Simulation summary

rev-vdW-DF2 predicts that MgTiCuZn in F-43m, no. 216 has a formation energy per atom of -0.1 eV per atom.

SCAN0 gives Mg2GeZnO4 in Pmm2, no. 25 (in the Mg2SnZnO4 lattice) a computed bandgap energy of 3.4 eV.

LDA gives Mg4RhAg in P4/mmm an electronic DOS in a window of about ±0.2 eV centered on the Fermi energy of 0.284 states/eV per atom.

HSE06 predicts that Ca4Mg in I4/m has an electronic DOS in a window of about ±0.2 eV centered on the Fermi energy of 0.775 states/eV per atom, a VRH shear modulus G of 8.28 GPa, an E_Hill of 21.74 GPa, a c11 of 31.75 GPa, a c12 of 11.10 GPa and a c13 of 13.61 GPa.